Computed values

With r2SCAN meta-GGA, we obtain for Cu3Sn [P63/mmc] (+1.2% biaxial strain in the (11-20) plane) an energy relative to the unstrained structure of 1.564 meV/atom and a mean in-plane normal stress in the tension-positive convention of 1.616 GPa.